Bi12MnO20 (space group C2) | r²SCAN+U and PBEsol+U | elastic constant C46: -2.5 GPa
ordered Cu3Ta0.5Nb0.5S4 (space group P-4m2) | r²SCAN | ΔHf: -0.72 eV/atom
HfV2Ga4 (space group I4/mmm) | r²SCAN | net magnetic moment μ: 0.00 Bohr magnetons per atom
SnNb2O6 (space group C2/c), free carriers (electrons) | HSE06 + spin-orbit coupling | Seebeck coefficient (1e+18 cm⁻³ doping, 600 K): -757 μV/K | Seebeck coefficient (1e+19 cm⁻³ doping, 600 K): -558 μV/K | Seebeck coefficient (1e+20 cm⁻³ doping, 600 K): -360 μV/K | Seebeck coefficient (1e+21 cm⁻³ doping, 600 K): -166 μV/K
NaGe3P3 (space group Pmc2_1), free carriers (electrons) | r²SCAN + spin-orbit coupling | Seebeck coefficient (1e+18 cm⁻³ doping, 600 K): -477 μV/K | Seebeck coefficient (1e+19 cm⁻³ doping, 600 K): -284 μV/K | Seebeck coefficient (1e+20 cm⁻³ doping, 600 K): -136 μV/K | Seebeck coefficient (1e+21 cm⁻³ doping, 600 K): -111 μV/K
Cs2TiGe3O9 (space group P6_3/m), calculated at 300 K | r²SCAN | lattice thermal conductivity: 2.0 W m-1 K-1 | κ_lat without phonon-isotope scattering: 2.0 W m-1 K-1 | phonon thermal conductivity κph in grains of size 100 nm: 1.6 W m-1 K-1 | phonon thermal diffusivity Dph: 1.0 mm²/s | CV: 2.01 MJ/(m³ K) | anharmonic phonon linewidth as a percentage of phonon frequency (weighted by heat capacity): 2.9
Na2UO4 (space group Pbam) | r²SCAN | one-dimensional rms displacement of Na atoms at 0 K: 0.066 angstrom | one-dimensional rms displacement of U atoms at 0 K: 0.028 angstrom | one-dimensional rms displacement of O atoms at 0 K: 0.061 angstrom
HgGeTe (space group P3m1) | HSE06 + spin-orbit coupling | undoped Seebeck coefficient at 300 K: -6 μV/K | undoped Seebeck coefficient at 600 K: -10 μV/K | undoped Seebeck coefficient at 900 K: -14 μV/K